Computed values

1. BN [F-43m], O on N's site next to a vacancy of N, charge +1, spin 1/2, about Cs symmetry, nucleus: B with 3 N at 1.54 to 1.61 Å and 1 B at 1.93 Å, 1.93 Å from the atom with the most spin: r2SCAN on HSE06 geometries (remark: this charge is never the stable one; in a test radical the isotropic part was over 25% off the all-electron value) isotropic ¹¹B hyperfine coupling a 103 MHz, axial ¹¹B hyperfine coupling b (A∥ = a + 2b) 15.5 MHz